First-principles data

Bi$_6$PbS$_{10}$ (#166) | r2SCAN+rVV10 shifted to the HSE06 gap | ordinary index n$_o$ at 589 nm (E ⊥ c) 4.59 | c-axis refractive index at 589 nm 4.47